First-principles data

With HSE06 ΔSCF on r²SCAN+rVV10 geometries, we obtain for a Br atom (in Br2HHfO; bonded to Hf, and to Hf of the surface) of the adsorbed product of the step O-HfBr3* + H2O → O-HfBr2(OH)* + HBr (earlier: HfBr4 binds at O-H and loses Br as HBr) on OH-terminated m-HfO2(-111) (terminal OH: 2.3 nm⁻², bridging OH: 2.3 nm⁻²) (θ = 0.76 nm⁻²) (remark: its lab check passed, but had no case like this; the product may have lower forms) a BE(Br 3d5/2) relative to E_vac of the surface prior to adsorption (single-line experimental calibration) of 73.93 eV.